1. a single Cu adatom on Ru(0001) with Pt in a quarter of its top layer: PBEsol (remark: not checked against measurements; the added element's arrangement is assumed) lowest-barrier direction's hop activation energy 0.207 eV
2. Co/Co(1 ML)/Cu(111) with the overlayer pseudomorphic, single adatom: r2SCAN+rVV10 (remark: not checked against measurements; the added element's arrangement is assumed) lowest-barrier direction's hop activation energy 0.081 eV
3. isolated Mo adatom on Mo(110) with 0.25 ML of Sn substituted into the surface layer: PBEsol (remark: not checked against measurements; the added element's arrangement is assumed) lowest-barrier direction's hop activation energy 1.644 eV, energy barrier for the exchange mechanism with a surface atom 2.106 eV